{"formula": "trigonal ordered Hf0.5Zr0.5SnS4", "sg": "P3m1", "xc": "PET-OMAD-S+D3(BJ) (machine-learned potential)", "formation energy from the elements [eV per atom]": -1.15}
{"formula": "Al2NP", "sg": "P3m1", "case": "-0.5% biaxial strain in the (0001) plane", "xc": "PBEsol", "a-axis length [Å]": 3.440, "c [Å]": 5.790, "density [g/cm3]": 2.769, "mean NN distance [Å]": 2.022, "d_min(N–first shell) [Å]": 1.899, "d_max from N to its first coordination shell [Å]": 2.043}